Relaxed structures from a DFT study of the reaction O-TiI3* + H2O → O-TiI2(OH)* + HI (co-reactant's ligand exchange; following O-H* + TiI4 → O-TiI3* + HI; the grafted Ti is bonded to one O and one OH of the surface) on hydroxylated anatase TiO2(001), with 4.7 terminal OH per nm²

They can include metastable forms and reference structures, such as a clean host or a free molecule. Learned potentials proposed many of the starting structures, and made any amorphous part.

A slab (H12I2O79Ti37), relaxed in r2SCAN+rVV10 with the first 63 atoms held:
130
Lattice="11.3252 0 0 0 11.3252 0 0 0 30" pbc="T T F"
H 8.209 0.358 6
H 1.219 0.565 6.51
H 5.074 3.08 6.616
O 7.602 0.597 6.709
H 11.316 2.146 6.725
O 0.296 0.587 6.818
O 3.492 0.589 6.821
H 3.692 1.567 6.768
H 7.426 2.144 6.76
O 11.254 3.138 6.787
O 4.137 3.077 6.883
O 7.269 3.125 6.881
O 0.017 5.879 7.621
O 3.733 5.895 7.627
O 7.56 5.909 7.598
O 11.28 9.149 7.622
O 3.805 9.166 7.598
O 7.571 9.197 7.658
Ti 11.31 4.165 8.206
Ti 3.755 10.856 8.22
Ti 7.536 10.867 8.233
Ti 3.772 4.221 8.28
Ti 7.527 4.213 8.252
Ti 11.322 10.812 8.269
Ti -0.001 7.499 8.414
Ti 3.772 7.538 8.405
Ti 7.549 7.511 8.417
O 5.666 11.151 8.643
O 1.909 3.917 8.657
O 9.411 4.004 8.693
O 9.453 11.131 8.65
O 5.644 4.198 8.778
O 5.663 7.532 8.775
O 9.434 7.519 8.785
O 1.884 7.566 8.78
O 1.871 10.9 8.752
O 3.765 3.738 10.233
O 7.541 3.722 10.218
O 11.323 3.737 10.187
O 7.551 11.246 10.197
O 11.315 11.25 10.237
O 3.781 11.277 10.204
O 3.774 7.502 10.328
O 7.546 7.479 10.333
O 11.324 7.494 10.337
Ti 1.874 3.714 10.639
Ti 9.431 3.734 10.633
Ti 5.655 11.305 10.639
Ti 9.438 11.298 10.65
Ti 5.659 3.75 10.664
Ti 1.887 7.501 10.727
Ti 5.658 7.518 10.728
Ti 9.437 7.509 10.728
Ti 1.89 11.271 10.658
O 1.876 1.839 11.058
O 5.665 1.846 11.059
O 9.434 1.844 11.06
O 1.883 5.615 11.093
O 5.657 5.631 11.125
O 9.435 5.617 11.103
O 1.894 9.389 11.119
O 5.66 9.404 11.093
O 9.427 9.398 11.096
O 1.891 11.285 12.647
O 5.666 11.295 12.619
O 9.423 11.289 12.634
O 1.87 3.722 12.675
O 5.659 3.726 12.692
O 9.441 3.728 12.685
O 1.83 7.501 12.687
O 5.654 7.528 12.69
O 9.497 7.51 12.679
Ti 1.883 9.409 13.037
Ti 5.663 9.416 13.026
Ti 9.44 9.417 13.026
Ti 5.656 1.839 13.097
Ti 1.877 1.852 13.096
Ti 9.431 1.868 13.093
Ti 1.855 5.602 13.133
Ti 5.662 5.592 13.097
Ti 9.469 5.612 13.141
O 3.769 9.427 13.425
O 7.555 9.393 13.422
O 11.324 9.436 13.441
O 3.769 1.841 13.531
O 7.551 1.834 13.525
O 11.315 1.804 13.523
O 3.764 5.646 13.51
O 7.547 5.638 13.523
O 0 5.517 13.702
O 5.67 1.548 15.026
O 1.863 1.606 15.041
O 9.409 5.98 15.036
O 1.885 9.347 14.997
O 9.439 9.346 14.986
O 5.665 9.492 14.97
O 9.438 1.626 15.059
O 5.644 5.85 15.05
O 1.925 5.928 15.052
Ti 11.323 9.338 15.344
Ti 7.55 9.41 15.342
Ti 3.777 9.454 15.342
Ti 3.767 1.428 15.508
Ti 7.541 1.393 15.496
Ti 11.321 1.366 15.493
Ti 3.783 6.144 15.456
Ti 7.528 6.115 15.473
Ti 11.307 5.943 15.731
O 0.007 7.662 16.135
O 3.849 7.786 16.112
O 7.48 7.794 16.139
O 11.315 11 16.087
O 7.61 11.059 16.135
O 3.734 11.055 16.152
O 3.801 2.503 16.881
O 7.467 2.507 16.936
H 7.406 4.053 16.932
O 7.563 5.045 16.904
O 0.004 2.416 16.976
H 3.811 3.482 17.023
O 3.732 5.092 17.014
H 2.057 5.045 17.185
O 1.075 5.07 17.177
H 9.199 5.059 17.175
O 10.188 5.087 17.202
H 7.95 2.364 17.777
H 4.181 5.405 17.809
Ti 11.292 3.771 18.11
I 9.271 3.186 19.763
I 1.889 3.496 19.883

A slab (H12I2O79Ti37), relaxed in r2SCAN+rVV10 with the first 63 atoms held:
130
Lattice="11.3252 0 0 0 11.3252 0 0 0 30" pbc="T T F"
H 8.209 0.358 6
H 1.219 0.565 6.51
H 5.074 3.08 6.616
O 7.602 0.597 6.709
H 11.316 2.146 6.725
O 0.296 0.587 6.818
O 3.492 0.589 6.821
H 3.692 1.567 6.768
H 7.426 2.144 6.76
O 11.254 3.138 6.788
O 4.137 3.077 6.883
O 7.269 3.125 6.881
O 0.017 5.879 7.621
O 3.733 5.895 7.627
O 7.56 5.909 7.598
O 11.28 9.149 7.622
O 3.805 9.166 7.598
O 7.571 9.197 7.658
Ti 11.31 4.165 8.206
Ti 3.755 10.856 8.22
Ti 7.536 10.867 8.233
Ti 3.772 4.221 8.28
Ti 7.527 4.213 8.252
Ti 11.322 10.812 8.269
Ti -0.001 7.499 8.414
Ti 3.772 7.538 8.405
Ti 7.549 7.511 8.417
O 9.453 11.131 8.65
O 5.666 11.151 8.643
O 1.91 3.917 8.657
O 9.411 4.004 8.693
O 5.644 4.198 8.778
O 5.663 7.532 8.775
O 9.434 7.519 8.785
O 1.884 7.566 8.78
O 1.871 10.9 8.752
O 3.765 3.738 10.233
O 7.541 3.722 10.218
O 11.323 3.737 10.187
O 7.551 11.246 10.197
O 11.315 11.25 10.237
O 3.781 11.277 10.204
O 3.774 7.502 10.328
O 7.546 7.479 10.333
O 11.324 7.494 10.337
Ti 1.874 3.714 10.639
Ti 9.431 3.734 10.633
Ti 5.655 11.305 10.639
Ti 9.438 11.298 10.65
Ti 5.659 3.75 10.664
Ti 1.887 7.501 10.727
Ti 5.658 7.518 10.728
Ti 9.437 7.51 10.728
Ti 1.89 11.271 10.658
O 1.876 1.839 11.058
O 5.665 1.846 11.06
O 9.434 1.844 11.06
O 1.883 5.615 11.093
O 5.657 5.632 11.125
O 9.435 5.617 11.103
O 1.894 9.389 11.119
O 5.66 9.404 11.093
O 9.427 9.398 11.096
O 1.901 11.289 12.648
O 5.658 11.295 12.624
O 9.419 11.294 12.634
O 1.87 3.721 12.666
O 5.658 3.734 12.7
O 9.44 3.726 12.674
O 1.892 7.494 12.699
O 5.656 7.534 12.666
O 9.43 7.503 12.693
Ti 1.902 9.401 13.035
Ti 5.657 9.425 13.026
Ti 9.421 9.409 13.022
Ti 1.883 1.839 13.106
Ti 5.652 1.854 13.097
Ti 9.438 1.854 13.102
Ti 1.878 5.577 13.118
Ti 5.658 5.623 13.102
Ti 9.433 5.585 13.125
O 3.781 9.418 13.434
O 7.541 9.405 13.425
O 11.323 9.427 13.385
O 3.769 1.83 13.531
O 7.551 1.816 13.52
O 11.315 1.821 13.525
O 3.758 5.624 13.536
O 7.55 5.619 13.544
O 0.001 5.635 13.562
O 5.67 1.579 15.032
O 5.649 6.088 14.98
O 1.884 9.409 14.978
O 5.665 9.41 14.995
O 9.435 9.399 14.965
O 1.87 1.666 15.057
O 9.43 1.7 15.078
O 1.904 5.693 15.145
O 9.422 5.725 15.111
Ti 7.549 9.394 15.344
Ti 11.324 9.424 15.268
Ti 3.776 9.413 15.358
Ti 3.768 1.41 15.522
Ti 7.538 1.395 15.486
Ti -0.001 1.607 15.527
Ti 11.31 5.898 15.545
Ti 3.773 6.087 15.492
Ti 7.527 6.083 15.51
O 0.006 7.647 15.887
O 11.306 11.133 15.909
O 0.012 3.652 16.042
O 3.713 7.761 16.135
O 7.6 11.056 16.12
O 7.604 7.775 16.15
O 3.748 11.034 16.155
O 3.802 2.454 16.919
O 7.454 2.497 16.941
H 7.292 4.036 16.945
O 4.214 4.987 16.892
O 7.199 5.035 16.903
H 3.901 3.444 16.996
H 5.16 5.031 17.139
O 0.031 1.762 17.545
O 11.182 5.608 17.517
H 7.986 2.377 17.749
Ti 0.013 3.68 17.849
H 0.053 0.986 18.11
H 11.167 6.345 18.132
I 2.055 3.87 19.433
I 9.3 3.579 19.548

A slab (H12I2O79Ti37), relaxed in r2SCAN+rVV10 with the first 63 atoms held:
130
Lattice="11.3252 0 0 0 11.3252 0 0 0 30" pbc="T T F"
H 8.209 0.358 6
H 1.219 0.565 6.51
H 5.074 3.08 6.616
O 7.602 0.597 6.709
H 11.316 2.146 6.725
O 0.296 0.587 6.818
O 3.492 0.589 6.821
H 3.692 1.567 6.768
H 7.426 2.144 6.76
O 11.254 3.138 6.787
O 4.137 3.077 6.883
O 7.269 3.125 6.881
O 0.017 5.879 7.621
O 3.733 5.895 7.627
O 7.56 5.909 7.598
O 11.28 9.149 7.622
O 3.805 9.166 7.598
O 7.571 9.197 7.658
Ti 11.31 4.165 8.206
Ti 3.755 10.856 8.22
Ti 7.536 10.867 8.233
Ti 3.772 4.221 8.28
Ti 7.527 4.213 8.252
Ti 11.322 10.812 8.269
Ti -0.001 7.499 8.414
Ti 3.772 7.538 8.405
Ti 7.549 7.511 8.417
O 5.666 11.151 8.643
O 1.909 3.917 8.657
O 9.411 4.004 8.693
O 9.453 11.131 8.65
O 5.644 4.198 8.778
O 5.663 7.532 8.775
O 9.434 7.519 8.785
O 1.884 7.566 8.78
O 1.871 10.9 8.752
O 3.765 3.738 10.233
O 7.541 3.722 10.218
O 11.323 3.737 10.187
O 7.551 11.246 10.197
O 11.315 11.25 10.237
O 3.781 11.277 10.204
O 3.774 7.502 10.328
O 7.546 7.479 10.333
O 11.324 7.494 10.337
Ti 1.874 3.714 10.639
Ti 9.431 3.734 10.633
Ti 5.655 11.305 10.639
Ti 9.438 11.298 10.65
Ti 5.659 3.75 10.664
Ti 1.887 7.501 10.727
Ti 5.658 7.518 10.728
Ti 9.437 7.509 10.728
Ti 1.89 11.271 10.658
O 1.876 1.839 11.058
O 5.665 1.846 11.059
O 9.434 1.844 11.06
O 1.883 5.615 11.093
O 5.657 5.631 11.125
O 9.435 5.617 11.103
O 1.894 9.389 11.119
O 5.66 9.404 11.093
O 9.427 9.398 11.096
O 1.91 11.291 12.641
O 5.668 11.292 12.625
O 9.403 11.291 12.62
O 1.881 3.725 12.67
O 5.664 3.738 12.691
O 9.43 3.73 12.68
O 1.886 7.507 12.694
O 5.654 7.52 12.69
O 9.447 7.511 12.695
Ti 1.896 9.406 13.037
Ti 5.659 9.418 13.029
Ti 9.432 9.409 13.025
Ti 1.906 1.842 13.097
Ti 9.405 1.846 13.086
Ti 5.658 1.853 13.09
Ti 1.888 5.587 13.112
Ti 5.654 5.608 13.126
Ti 9.446 5.585 13.125
O 3.779 9.439 13.434
O 7.547 9.405 13.428
O 11.324 9.486 13.413
O 3.781 1.849 13.523
O 7.538 1.847 13.511
O 11.311 1.84 13.508
O 0.001 5.65 13.538
O 3.77 5.637 13.551
O 7.554 5.646 13.575
O 9.405 1.541 15.017
O 1.885 1.593 15.022
O 5.675 1.567 15.028
O 1.885 9.395 14.984
O 5.664 9.355 14.987
O 9.437 9.417 14.977
O 9.466 5.737 15.114
O 1.88 5.779 15.083
O 5.644 5.812 15.094
Ti 7.55 9.357 15.341
Ti 0 9.492 15.316
Ti 11.311 1.516 15.436
Ti 3.775 9.402 15.353
Ti 7.53 1.347 15.496
Ti 3.774 1.398 15.516
Ti 3.773 6.049 15.545
Ti 7.551 6.015 15.542
Ti 0.01 6.072 15.523
O 11.316 7.752 16.013
O 3.73 7.724 16.12
O 7.593 7.714 16.123
O 3.78 11.014 16.143
O 7.542 11.008 16.123
O 0.02 11.12 16.071
O 11.246 2.956 16.515
O 3.808 2.448 16.9
O 7.544 2.407 16.983
H 3.83 3.44 17.021
H 7.381 3.979 17.005
O 3.734 5.003 17.046
O 7.502 4.972 16.993
O 0.138 5.378 17.294
H 8.062 2.107 17.756
H 3.135 5.123 17.803
H 0.119 6.084 17.953
Ti 10.937 3.536 18.223
H 8.74 4.774 18.158
O 9.455 4.361 18.698
I 10.2 1.125 19.14
I 1.653 4.002 19.848
